AlInCu2O4 [#164] by SevenNet-0+D3(BJ) (machine-learned potential) => bulk modulus B0 143 GPa
Zn2Na2CSe [#99] by DFT-PBEsol => bulk modulus B0 29 GPa
SnGe7 [#215], same cell size and shape as SnSi7 by DFT (LDA) => bulk modulus B0 104 GPa
Li2HfWO6 [R3] by SevenNet-0 (machine-learned potential) => bulk modulus B0 120 GPa
Na2Ba6TaBiO12 [R-3] by MACE-MPA-0+D3(BJ) (machine-learned potential) => bulk modulus B0 82 GPa
B2NP [P-4m2] by MACE-MPA-0 (machine-learned potential) (remark: doubtful: it relaxed to a cell whose proportions differ from the given one's by over 8%) => bulk modulus B0 167 GPa
Sn2SeO3 [#166] by DFT-r2SCAN => bulk modulus B0 84 GPa
HgTlCl3 [#221] by DFT-PBE => bulk modulus B0 30 GPa
SbNiS3 [#12] by rVV10 => bulk modulus B0 61 GPa
TiVN2 [#164] by DFT (LDA) => bulk modulus B0 327 GPa
NiCu3 [Pm-3m] by DFT-PBE => bulk modulus B0 153 GPa
V2Nb4C3N3 [#156] by PET-OMat-S (machine-learned potential) => bulk modulus B0 269 GPa